1. C₁₂H₃₀I₄N₂ (C2/m): r²SCAN+rVV10 n-type DOS effective mass 7.7 m0, effective density of states in the conduction band at 300 K 5.4e+20 cm⁻³, energy separation between the two lowest conduction bands 2.53 eV, mh 11 m0, hole DOS mass mdh 9.6 m0, effective density of states at the valence band edge at 300 K 7.5e+20 cm⁻³
2. thallium cadmium fluoride (R3c): r²SCAN first-neighbor distance r(Cd–F) 2.22 Å, first-neighbor distance r(Tl–F) 2.79 Å
3. YPtZn₁₁ (C2/m): r²SCAN CIE L* 81, a* value 4, b* (CIELAB color) 3, CIELAB chroma C* 5
4. C₄H₄N₄O₂ (Pccn): r²SCAN+rVV10 occupation n_2p per C atom 2.5, centre of gravity of the occupied C 2p states with respect to the top of the valence band -5.83 eV, occupation n_1s per H atom 0.6, centre of gravity of the occupied H 1s states with respect to the top of the valence band -6.69 eV, occupation n_2p per O atom 4.4, centre of gravity of the occupied O 2p states with respect to the top of the valence band -3.31 eV